First-principles data

r2SCAN+rVV10 gives RbFeS2 in C2/c a V$_{zz}$(Rb) of 2.09 ×10²¹ V/m², an EFG asymmetry parameter η at the Rb site of 0.57, a Rb quadrupolar coupling magnitude of 6.75 MHz, a maximum rubidium nuclear quadrupole resonance (NQR) frequency of 3.55 MHz, a V$_{zz}$(Fe) of -2.03 ×10²¹ V/m² and an EFG asymmetry parameter η at the Fe site of 0.42.